With r2SCAN, we obtain for monoclinic Ba$_{8}$CaAu$_{4}$ (C2/m, No. 12) a formation energy of -0.5 eV per atom. Calculations on monoclinic LiTlSrO$_{3}$ (P2$_{1}$/m, No. 11) with r2SCAN yield a formation energy of -1.8 eV per atom. Calculations on CaRh2Ga3 (P6/mmm) with r2SCAN yield a formation energy of -0.7 eV per atom. Calculations on orthorhombic LaNi$_{4}$Pd (Cmmm, No. 65) with r2SCAN yield a formation energy of -0.3 eV per atom. Calculations on monoclinic PrSc$_{3}$S$_{6}$ (P2$_{1}$/m, No. 11) with r2SCAN yield a formation energy of -2.2 eV per atom. With r2SCAN, we obtain for hexagonal ThCuSi (P$\bar{6}$m2, No. 187) a formation energy of -0.7 eV per atom. Calculations on orthorhombic V$_{9}$Au$_{2}$Al (Pmmm, No. 47) with r2SCAN yield a formation energy of -0.2 eV per atom. With r2SCAN, we obtain for orthorhombic La$_{2}$Mg$_{4}$RuIr (Amm2, No. 38) a formation energy of -0.3 eV per atom. Calculations on CuRuTaO6 (Pc) with r²SCAN+U yield a formation energy of -1.8 eV per atom. Calculations on monoclinic KHg(SCN)$_{3}$ (P2$_{1}$/m, No. 11) with r2SCAN yield a formation energy of 0.0 eV per atom. Calculations on tetragonal MgPtAuIn (P4mm, No. 99) with r2SCAN yield a formation energy of -0.5 eV per atom. With r²SCAN+rVV10, we obtain for hexagonal CaIn$_{2}$As$_{2}$ (P6$_{3}$/mmc, No. 194) a formation energy of -0.8 eV per atom. With r2SCAN, we obtain for BaCo2Al3 (Cmcm) a formation energy of -0.3 eV per atom. With r2SCAN, we obtain for tetragonal YZrS (P4/nmm, No. 129) a formation energy of -1.5 eV per atom. With r2SCAN, we obtain for tetragonal TiVMo$_{2}$ (P4/mmm, No. 123) a formation energy of -0.1 eV per atom. With r2SCAN, we obtain for ErYO2(CN2) (P3m1) a formation energy of -2.4 eV per atom. Calculations on orthorhombic Ba$_{2}$AsS$_{3}$Br (Pnma, No. 62) with r²SCAN+rVV10 yield a formation energy of -1.8 eV per atom. With r2SCAN, we obtain for hexagonal Th$_{3}$PbC$_{2}$ (P6$_{3}$/mmc, No. 194) a formation energy of -0.5 eV per atom. Calculations on monoclinic Tl$_{3}$Cu$_{2}$CrF$_{9}$ (C2/m, No. 12) with r²SCAN+U yield a formation energy of -2.2 eV per atom. Calculations on monoclinic Pb$_{2}$O(OH)I (C2/m, No. 12) with r²SCAN+rVV10 yield a formation energy of -1.0 eV per atom. Calculations on orthorhombic Ba$_{3}$Ga$_{2}$SnSi (Imm2, No. 44) with r2SCAN yield a formation energy of -0.6 eV per atom. With r2SCAN, we obtain for tetragonal PdAu$_{2}$Zn$_{5}$ (I4/mmm, No. 139) a formation energy of -0.3 eV per atom. Calculations on PaOICl (R3m) with r²SCAN+rVV10 yield a formation energy of -2.5 eV per atom. With r²SCAN+rVV10, we obtain for cubic La$_{6}$Al$_{2}$ON (Fm$\bar{3}$m, No. 225) a formation energy of -1.2 eV per atom.